Simulation summary

formula & space group & case & theory & remark & spin-up minus spin-down electron count in the atom's Voronoi cell [electrons] \\
\hline
monoclinic HfO$_{2}$ & P2$_{1}$/c & Sr substitutional on Hf complexed with a F substitutional on O, charge 0, spin 1/2, on the O site with 3 Hf at a mean 2.08 Å, about C1 symmetry, nucleus: F with 2 Hf at 2.07 to 2.20 Å and 1 Sr at 2.30 Å, part of the defect, 3.09 Å from the atom with the most spin & r2SCAN on HSE06 geometries & this charge is never the stable one & 0.000 \\